| Compound | Symmetry | Case | Functional | Remark | Result | observed |
|---|---|---|---|---|---|---|
| Heusler TiFe2Sn | Fm-3m | Nb_Ti, x_Nb = 25% | PBE | - | density of states within about 0.4 eV of the Fermi level 0.493 states/eV per atom; spin polarisation near the Fermi level 31.90 %; net spin moment of the cell 0.949 μB; largest spin moment on one atom 0.172 μB | - |
| ReMoO6 | P4/nmm | Nb_Re, site fraction 1/4 | PBE | - | density of states within about 0.4 eV of the Fermi level 0.122 states/eV per atom | - |
| ordered Ta0.5Nb0.5N | P-6m2 | neutral V_Nb, 36-atom simulation cell | LDA | - | density of states within about 0.4 eV of the Fermi level 0.214 states/eV per atom | - |
| Zr2AlC MAX phase | P63/mmc | B substituting for C, 25% B | PBEsol | doubtful: the average over energy may be far from the value at the Fermi level itself, and can even change the other way | density of states within about 0.4 eV of the Fermi level 0.532 states/eV per atom | - |
| Ta2NbN3 | P-6 | Bi substituting for Ta (3-fold site), 25% Bi | rev-vdW-DF2 | - | density of states within about 0.4 eV of the Fermi level 0.251 states/eV per atom | - |
| Ru2CoNiAl4 | R-3m | neutral Co-on-Ru antisite, 32-atom cell | PBE | doubtful: the average over energy may be far from the value at the Fermi level itself, and can even change the other way | density of states within about 0.4 eV of the Fermi level 0.304 states/eV per atom | - |
| tetragonal HfH2 | - | neutral H_i, 48-atom simulation cell | rSCAN | - | density of states within about 0.4 eV of the Fermi level 0.190 states/eV per atom | - |
| NbMo3Se8 | Pmm2 | S_Se (site 3 of 4), site fraction 1/16 | GFN1-xTB (tight binding) | - | density of states within about 0.4 eV of the Fermi level 0.308 states/eV per atom | - |
| Ta3Al5 | Pmmm | Zr_Ta (next to 10 Al and 2 Ta), +1.2% equibiaxial strain parallel to (010), Zr doping level 8.33% | PBE | - | density of states within about 0.4 eV of the Fermi level 0.477 states/eV per atom | - |
| TiW | Cmmm | Hf substituting for Ti, 25% Hf | RPBE | - | density of states within about 0.4 eV of the Fermi level 1.182 states/eV per atom | - |
| TiNbRu2 | P4/mmm | Mn substituting for Ru, 1 in 16 | PBEsol | doubtful | density of states within about 0.4 eV of the Fermi level 0.737 states/eV per atom | - |
| Nb4AlC3 | P63/mmc | - | PBEsol | - | density of states within about 0.4 eV of the Fermi level 0.295 states/eV per atom | - |
| MnFeCo6Si8 | R3 | - | LDA | - | density of states within about 0.4 eV of the Fermi level 0.672 states/eV per atom; spin polarisation near the Fermi level -8.93 %; largest spin moment on one atom 0.272 μB | - |
| Ag11CuSn4 | Pmm2 | Ge_Sn (site 1 of 4), x_Ge = 25% | PBE+D3 | - | density of states within about 0.4 eV of the Fermi level 0.257 states/eV per atom | - |
| rock-salt SnSb | Fm-3m | neutral H_i, 32-atom simulation cell | PBEsol | - | density of states within about 0.4 eV of the Fermi level 0.452 states/eV per atom | - |
| bcc Fe | - | - | r2SCAN | - | density of states within about 0.4 eV of the Fermi level 0.715 states/eV per atom; spin polarisation near the Fermi level -36.85 %; largest spin moment on one atom 2.680 μB | ordered moment 2.2 μB (for Fe, polarized neutron diffraction) |
| InVO3 | R32 | F substituting for O (2-fold site), 4.17% F | PBE | - | density of states within about 0.4 eV of the Fermi level 0.443 states/eV per atom; spin polarisation near the Fermi level 95.74 %; net spin moment of the cell 16.95 μB; largest spin moment on one atom 1.611 μB | - |
| A15 Nb3Sn | - | - | LDA | doubtful: the average over energy may be far from the value at the Fermi level itself, and can even change the other way | density of states within about 0.4 eV of the Fermi level 1.203 states/eV per atom | - |
| TiTaNbAl9 | Fmm2 | - | PBE | - | density of states within about 0.4 eV of the Fermi level 0.272 states/eV per atom | - |
| FeGa | Pm-3m | Pb_Ga, site fraction 1/16 | r2SCAN | - | density of states within about 0.4 eV of the Fermi level 0.766 states/eV per atom; spin polarisation near the Fermi level -68.64 %; largest spin moment on one atom 2.557 μB | - |
| ordered Hf0.4Ti0.6N | R-3m | C_N (next to 6 Hf), x_C = 20% | optB86b-vdW | - | density of states within about 0.4 eV of the Fermi level 0.377 states/eV per atom | - |
| CaGa2 | P63/mmc | neutral C_i, 24-atom simulation cell | PBE | - | density of states within about 0.4 eV of the Fermi level 0.314 states/eV per atom | - |
| HfN | Immm | - | vdW-DF2 | - | density of states within about 0.4 eV of the Fermi level 0.297 states/eV per atom | - |
| Nb2CN | P-3m1 | biaxially strained by +2% in the (0001) plane | PBE | - | density of states within about 0.4 eV of the Fermi level 0.426 states/eV per atom | - |
| Fe6CoPdNi2 | P4mm | - | LDA | - | density of states within about 0.4 eV of the Fermi level 1.043 states/eV per atom; spin polarisation near the Fermi level -52.72 %; largest spin moment on one atom 2.836 μB | - |
| NbMoS4 | Cm | P_S (site 3 of 4), site fraction 1/24 | r²SCAN+rVV10 | - | density of states within about 0.4 eV of the Fermi level 0.491 states/eV per atom | - |
| ordered SnTe0.75S0.75Se0.5 | - | freestanding sheet | PBEsol | - | density of states within about 0.4 eV of the Fermi level 0.207 states/eV per atom; energy of mixing from Sn2S3Se and Sn2Te3Se as such sheets 19.99 meV/atom | - |
| TaSi4C5 | P3m1 | - | PBEsol | - | density of states within about 0.4 eV of the Fermi level 0.218 states/eV per atom | - |
| Sn2S2SeTe | P3m1 | - | RPBE+D3 | - | density of states within about 0.4 eV of the Fermi level 0.229 states/eV per atom | - |
| Zr2Ga | I4/mcm | neutral O interstitial, 24-atom cell | PBEsol | - | density of states within about 0.4 eV of the Fermi level 0.844 states/eV per atom | - |
| ordered Hf0.25Zr0.5Ti0.25N | P2/m | S_N (next to 2 Hf, 1 Ti and 3 Zr), x_S = 6.25% | PBEsol | - | density of states within about 0.4 eV of the Fermi level 0.370 states/eV per atom | - |
| SrPd2Ge2 | I4/mmm | - | PBE | - | density of states within about 0.4 eV of the Fermi level 0.544 states/eV per atom | - |